First-principles data

Crystal & Space group & Functional & Remark & Result \\
\hline
L12 GeMn3 & - & HSEsol & doubtful & lowest zone-centre optic mode frequency (negative when imaginary) 159.5 cm-1 \\
Ge2MoSn & Pmc2_1 & AM05 & - & calculated energy band gap 0.00 eV \\